Simulation summary

[DFT-r2SCAN] Al₂CoCu (P4/mmm, no. 123): formation energy = -0.41 eV/atom
[DFT-r2SCAN] BrP₇Sr₂ (P2₁3, no. 198): formation energy = -0.86 eV/atom
[DFT-r2SCAN] CoCu₁₁Ni₄ (R3m, no. 160): formation energy = 0.04 eV/atom
[r²SCAN+rVV10] VTe (P4/nmm): formation energy = -0.33 eV/atom
[DFT-HSE06] O₈Pb₃Zr (P2/c, no. 13): formation energy = -1.44 eV/atom
[DFT-r2SCAN] F₁₂Sn₃Sr (P2₁, no. 4): formation energy = -2.96 eV/atom
[r²SCAN+rVV10] Hf3W5Se10Cl6F6 (Amm2): formation energy = -1.81 eV/atom
[DFT-r2SCAN] MgCoP (Pnma): formation energy = -0.57 eV/atom